{"formula": "NbWSe₂Te₂", "sg": "P-6m2", "case": "-1.5% [11-20] uniaxial strain", "xc": "rev-vdW-DF2", "lattice constant c [Å]": 13.38, "density [g/cm³]": 8.199, "mean distance to the nearest neighbour [Å]": 2.667, "shortest distance from Te to its first shell of neighbours [Å]": 2.726, "longest distance from Te to its first shell of neighbours [Å]": 2.736, "mean transverse strain [%]": 0.386}
{"formula": "zinc tin nitride (ZnSnN₂)", "sg": "R3m", "case": "+2.25% (11-20) biaxial strain", "xc": "GGA-PBE", "lattice constant c [Å]": 17.00, "density [g/cm³]": 6.065, "mean distance to the nearest neighbour [Å]": 2.080, "shortest distance from N to its first shell of neighbours [Å]": 2.053, "longest distance from N to its first shell of neighbours [Å]": 2.195, "strain normal to the (11-20) plane [%]": -1.354}
{"formula": "InGaNAs", "sg": "R3m", "case": "-1% (11-20) biaxial strain", "xc": "LDA", "lattice constant c [Å]": 19.38, "density [g/cm³]": 6.293, "mean distance to the nearest neighbour [Å]": 2.197, "shortest distance from As to its first shell of neighbours [Å]": 2.452, "longest distance from As to its first shell of neighbours [Å]": 2.518, "strain normal to the (11-20) plane [%]": 1.034}
{"formula": "NbSiC₂", "sg": "R3m", "case": "-0.75% [1-100] uniaxial strain", "xc": "GGA-PBEsol", "lattice constant c [Å]": 16.59, "density [g/cm³]": 4.982, "mean distance to the nearest neighbour [Å]": 1.949, "shortest distance from Nb to its first shell of neighbours [Å]": 2.038, "longest distance from Nb to its first shell of neighbours [Å]": 2.158, "mean transverse strain [%]": 0.181}
{"formula": "ordered Ga₀.₅Al₀.₅P", "sg": "P-4m2", "case": "+3% [100] uniaxial strain", "xc": "GGA-PBEsol", "lattice constant c [Å]": 5.373, "density [g/cm³]": 3.200, "mean distance to the nearest neighbour [Å]": 2.364, "shortest distance from P to its first shell of neighbours [Å]": 2.363, "longest distance from P to its first shell of neighbours [Å]": 2.385, "mean transverse strain [%]": -0.744}
{"formula": "YScInN₃", "sg": "I4mm", "case": "+1% (100) biaxial strain", "xc": "r²SCAN", "lattice constant c [Å]": 14.19, "density [g/cm³]": 6.110, "mean distance to the nearest neighbour [Å]": 2.276, "shortest distance from N to its first shell of neighbours [Å]": 2.246, "longest distance from N to its first shell of neighbours [Å]": 2.585, "strain normal to the (100) plane [%]": -0.531}
{"formula": "GaVS₄", "sg": "Cmmm", "xc": "GGA-PBEsol", "remark": "doubtful", "lattice constant c [Å]": 3.406, "shortest distance from Ga to its first shell of neighbours [Å]": 2.344}
{"formula": "ordered Ge₀.₁Si₀.₉", "sg": "I-4m2", "case": "+0.8% [100] uniaxial strain", "xc": "GGA-PBEsol", "lattice constant c [Å]": 27.14, "density [g/cm³]": 2.650, "mean distance to the nearest neighbour [Å]": 2.360, "shortest distance from Ge to its first shell of neighbours [Å]": 2.387, "longest distance from Ge to its first shell of neighbours [Å]": 2.393, "mean transverse strain [%]": -0.174}